First-principles data

In2AlTeSe2 (Cm); rev-vdW-DF2; electron effective mass 0.10 m_0
ordered Mg₀.₅Zn₀.₅O (Cm, monoclinic), under biaxial strain of +1.6% in the (001) plane, other dimensions fixed; PBEsol; electron effective mass 0.25 m_0
AlGaS3 (Pmm2), on the lattice of AlGaSe3; HSE06; electron effective mass 0.35 m_0
α-AgGaO2 (R-3m), +1.6% uniaxial strain along [0001], other dimensions held; LAK; electron effective mass 0.32 m_0
ordered PbS₀.₅Se₀.₅, sheet, -1.6% equibiaxial in-plane strain; LDA (remark: doubtful); electron effective mass 0.12 m_0
cesium hexafluorotantalate(V) (R-3m, rhombohedral); OFR2 (remark: doubtful); electron effective mass 7.57 m_0
Ba₂SrPbS₄ (P2/m, monoclinic), at the lattice parameters of Ba₂SrCaS₄; PBEsol (remark: doubtful); electron effective mass 0.45 m_0
Sr₂TeI₂ (R-3m, rhombohedral); r²SCAN+D3(BJ); electron effective mass 0.63 m_0
Cs3VO4 (Imm2), on the lattice of Cs3TaO4; LDA+U; electron effective mass 0.60 m_0
WMoS₃Se, sheet; HISS; electron effective mass 0.33 m_0
silver orthoarsenate (C2/c, monoclinic); r2SCAN; electron effective mass 0.51 m_0
C12H14N4O6Hg (P-1), on the lattice of C12H14N4O6Zn; PBEsol+D3; electron effective mass 1.90 m_0
γ-magnesium dihydride (Pbcn, orthorhombic), -0.8% uniaxial strain parallel to [010]; HSE06; electron effective mass 0.51 m_0
C20H8Se2 (P21/c); HSE06+D3 (remark: doubtful); electron effective mass 6.28 m_0
Ag₂AlGaTe₄ (Pc, monoclinic); GAM; electron effective mass 0.08 m_0
Ba₃SiSe (Imma, orthorhombic); r2SCAN; electron effective mass 0.43 m_0
C₃₂H₃₀O₈S₂ (P-1, triclinic), under an applied pressure of 0.5 GPa; HSE06+D3(BJ) (remark: doubtful: the result may have an error that comes from the set-up or the analysis); electron effective mass 3.81 m_0
calcium monotelluride (R-3m, rhombohedral); LDA; electron effective mass 0.27 m_0
lithium hexafluorogermanate (P321, trigonal); PBEsol; electron effective mass 0.83 m_0
Ba₃Mg₄Zn₂Sb₆ (P31m, trigonal), -2.4% uniaxial strain parallel to [11-20]; PBEsol; electron effective mass 0.29 m_0
MgPSe₃ (R-3, rhombohedral); r²SCAN+D3(BJ); electron effective mass 0.62 m_0
Ag₄Cd₂SnGeS₈ (Pm, monoclinic), under an applied pressure of 1.5 GPa; BEEF-vdW; electron effective mass 0.13 m_0
Ca₂HfO₄ (I4/mmm, tetragonal); LDA; electron effective mass 0.49 m_0
Cd₅ZnS₃Se₃ (P3m1, trigonal); AM05; electron effective mass 0.10 m_0